Computed values

* wz-AlN with a cation-site Lu concentration of 16.7%, (0001) thin film under +1% biaxial strain, one quasirandom Al₄₀Lu₈N₄₈ supercell, monodomain state: PBEsol (remark: not checked against measurements) piezoelectric constant e33 2.20 C/m², piezoelectric constant e31 -0.69 C/m², piezoelectric constant e15 -0.26 C/m², piezoelectric constant e31,f of a clamped film -1.76 C/m²
* 1,2,4-triazole adsorbed on bare Cu2O(111), non-dissociative adsorption, θ = 0.81 nm⁻²: r2SCAN+rVV10 deformation energy of the surface 0.45 eV, deformation energy of the adsorbate 0.10 eV, interaction energy of the deformed adsorbate and surface -2.49 eV, nonlocal dispersion term of the adsorption energy -0.26 eV
* indium gallium zinc oxide [P2/m], substitutional W on the In site complexed with a Ga vacancy (W_In–V_Ga), Ga and Zn ordered in rows, charge +2, spin 1, on the In site with 6 O at a mean 2.19 Å, about C1 symmetry, nucleus: W with 7 O at 1.79 to 2.44 Å, part of the defect, 4.5 Å from the atom with the most spin: HSE06 (remark: transition-metal guests' couplings missed their lab check; the isotropic part lacks core polarization; in a test radical the isotropic part was over 25% off the all-electron value) axial ¹⁸³W hyperfine coupling b (A∥ = a + 2b) 0.03 MHz
* the gas-phase ion-pair formation e⁻ + GeMe3F → GeMe2F⁺ + CH3⁻ + e⁻: CCSD(T)//ωB97X-D3(BJ) (remark: not checked against measurements) thermochemical threshold energy at 0 K 10.52 eV
* SF₆/H:4H-SiC(0001), with each top-layer Si bonded to a single H, non-dissociative adsorption, θ = 1.02 nm⁻²: r2SCAN+rVV10 net Bader charge on the adsorbate -0.02 e, vacuum level shift on adsorption -0.03 eV
* gas-phase dissociative electron attachment e⁻ + IrMe(CO) → IrMe⁻ + CO: CCSD(T)//ωB97X-D3(BJ) (remark: not checked against measurements) thermochemical threshold energy at 0 K 1.02 eV
* ZB AlN containing 41.7% indium (cation basis), fully relaxed Al₂₈In₂₀N₄₈ supercell, one special quasi-random structure: r²SCAN (remark: not checked against measurements) energy relative to the wurtzite phase 8.0 meV per formula unit
* reaction [Ca(H₂O)₉]²⁺ + C₆H₄O₂²⁻ ⇌ [Ca(C₆H₄O₂)(H₂O)₆] + 3 H₂O in aqueous solution, ligand, in any protonation state: catecholate: r2SCAN-D4/SMD//B3LYP-D4 with no outer waters (remark: the same calculation in ωB97M-V/SMD missed its lab check; the method's mean absolute error on like measurements is 8.8 log units) log10 of the binding constant at 25 °C 17.5
* non-crystalline HfO₂, reaction Hf-O + NH3 → Hf-NH2 + H-O of one molecule with one Hf-O bond, bond selected as typical, Hf–O distance 2.25 Å, first shell of 6 O for the attacked Hf and 3 Hf for the leaving O, Hf–O–Hf angles involving the bond 106°, 140°: r2SCAN+rVV10 (remark: this method missed its lab check on reaction energies; a learned potential made the glass; other bonds change too; the search is unsure in glasses with a metal; the attacked bond doesn't fully break) reaction energy (from the free gas and the empty glass, negative if favourable) 1.24 eV
* one manganese atom on an unsupported InSe monolayer with one selenium vacancy on the upper side: r2SCAN+rVV10 (remark: not checked against measurements; leaving the opening costs more) barrier to pass through the sheet from its deepest site 1.64 eV
* gas-phase reaction BCl2(hfac) → BCl2 + hfac, hfac: hexafluoroacetylacetonato: a collision-limit estimate on ωB97M(2)//PBE0-D3(BJ) (remark: not checked against measurements) log10 of an upper bound on the high-pressure rate constant in s⁻¹ (200 °C) -38.4, log10 of an upper bound on the high-pressure rate constant in s⁻¹ (300 °C) -28.0, log10 of an upper bound on the high-pressure rate constant in s⁻¹ (400 °C) -20.7
* reaction ScCl* + H* → Sc* + HCl* on Sc/Si-terminated ScSi(010) (axes c < a < b): rev-vdW-DF2 (remark: this method missed its lab check; the program warned about an electronic state; freeing the products takes more than this barrier; probably too high; only an estimate, as no saddle converged; a reactant or product has no intact minimum) activation barrier from the separately adsorbed reactants 2.94 eV